Simulation summary

At the r2SCAN+rVV10 level, the niobium chromium nitride NbCrN (space group P4/nmm, tetragonal) (+1% uniaxial deformation along [110], cell otherwise fixed) shows a theoretical E_gap of 0.00 eV.

At the DFT (r2SCAN) level, Mn2HgS2Te (space group Imm2, orthorhombic) (remark: not the ground state) shows a magnetization M of 1.67 μ_B/atom.